Computed values

r2SCAN gives NiCeKS₃ in Cmcm, no. 63 a formation energy of -1.56 eV per atom.